## Sm<sub>3</sub>Sc(HO<sub>2</sub>)(SeO<sub>4</sub>)<sub>4</sub>(OH)<sub>3</sub>·4H<sub>2</sub>O in P1
r2SCAN+rVV10 results
shear elastic modulus: 27 GPa
Young modulus: 70 GPa

## Ag2 Cd1 Se2 Si1 Te2 in C2
r2SCAN+rVV10 results
shear elastic modulus: 14 GPa
Young modulus: 37 GPa

## LuHf2ZrN5 in Cmc21
r2SCAN meta-GGA results
shear elastic modulus: 124 GPa
Young modulus: 313 GPa

## In2 Pb1 S4 in Pnma
r2SCAN+rVV10 results
shear elastic modulus: 29 GPa
Young modulus: 77 GPa

## Na4CaCr3O12 in Ia-3
r2SCAN meta-GGA results
shear elastic modulus: 15 GPa
Young modulus: 40 GPa

## As2 Cs3 P4 Pa3 in P-3m1
r2SCAN meta-GGA results
shear elastic modulus: 24 GPa
Young modulus: 61 GPa

## Na<sub>2</sub>MoO<sub>2</sub>F<sub>4</sub>·H<sub>2</sub>O in P2<sub>1</sub>2<sub>1</sub>2<sub>1</sub>
r2SCAN+rVV10 results
shear elastic modulus: 14 GPa
Young modulus: 36 GPa

## GeMoO4 in P21/c
r2SCAN+U results
shear elastic modulus: 118 GPa
Young modulus: 304 GPa

## Be1 In2 O6 Si1 in C2
r2SCAN meta-GGA results
shear elastic modulus: 79 GPa
Young modulus: 205 GPa

## As7 Pt2 Rh12 in R-3
r2SCAN meta-GGA results
shear elastic modulus: 80 GPa
Young modulus: 212 GPa

## Cs1 La3 Sn1 Te3 in P2<sub>1</sub>/m
r2SCAN meta-GGA results
shear elastic modulus: 20 GPa
Young modulus: 50 GPa

## Co8 Fe1 in P-31m
r2SCAN meta-GGA results
shear elastic modulus: 85 GPa
Young modulus: 225 GPa

## Hf1 Mg1 O4 Zn1 in P4<sub>1</sub>22
r2SCAN+rVV10 results
shear elastic modulus: 75 GPa
Young modulus: 195 GPa

## Mn2 Ni5 O8 in Immm
r2SCAN+U results
shear elastic modulus: 90 GPa
Young modulus: 230 GPa

## Cl3 I1 Li12 O4 in Im-3m
r2SCAN meta-GGA results
shear elastic modulus: 39 GPa
Young modulus: 94 GPa

## Ge1 Hg1 Na2 O4 in C2/c
r2SCAN meta-GGA results
shear elastic modulus: 20 GPa
Young modulus: 54 GPa

## Be1 Te1 Zr1 in P-3m1
r2SCAN+rVV10 results
shear elastic modulus: 29 GPa
Young modulus: 74 GPa

## hexagonal close-packed Rh
r2SCAN meta-GGA results
shear elastic modulus: 108 GPa
Young modulus: 288 GPa
measured: Rh (Fm-3m): shear modulus = 153 GPa; Rh (fcc, Fm-3m): Young's modulus = 379 GPa (293 K)

## Ag1 Mg6 S8 Sc1 in Fm-3m
r2SCAN meta-GGA results
shear elastic modulus: 48 GPa
Young modulus: 119 GPa

## K6Li4Ba5Mg5H30 in P1
r2SCAN meta-GGA results
shear elastic modulus: 20 GPa
Young modulus: 48 GPa

## Li6 O6 Pb1 Sr2 in R-3
r2SCAN meta-GGA results
shear elastic modulus: 52 GPa
Young modulus: 130 GPa

## Be7HgPo4Te4 in C2
r2SCAN meta-GGA results
shear elastic modulus: 33 GPa
Young modulus: 81 GPa

## Ni1 Pt1 Te2 in R3m
r2SCAN+rVV10 results
shear elastic modulus: 24 GPa
Young modulus: 63 GPa

## Ga1 Ge1 N3 Zn1 in Cc
r2SCAN+rVV10 results
shear elastic modulus: 105 GPa
Young modulus: 267 GPa

## Ag8 Al1 in I4/mmm
r2SCAN meta-GGA results
shear elastic modulus: 30 GPa
Young modulus: 83 GPa

## Cu6 H2 Ni1 Os7 Ru2 Zn2 in P3m1
r2SCAN meta-GGA results
shear elastic modulus: 113 GPa
Young modulus: 290 GPa

## CaBe2Ge2-type HoIr<sub>2</sub>Si<sub>2</sub>
r2SCAN meta-GGA results
shear elastic modulus: 70 GPa
Young modulus: 188 GPa

## O6 Te1 W1 in R-3
r2SCAN meta-GGA results
shear elastic modulus: 109 GPa
Young modulus: 226 GPa

## Al4 Bi1 Sb3 in I-42m
r2SCAN+rVV10 results
shear elastic modulus: 31 GPa
Young modulus: 77 GPa

## RaZnAlSbTe2 in P2221
r2SCAN+D4 results
shear elastic modulus: 23 GPa
Young modulus: 58 GPa

## Co1 Ga1 Nb4 in Cmmm
r2SCAN meta-GGA results
shear elastic modulus: 81 GPa
Young modulus: 211 GPa

## Al1 B1 Cu1 N4 P1 in I-4
r2SCAN+rVV10 results
shear elastic modulus: 162 GPa
Young modulus: 406 GPa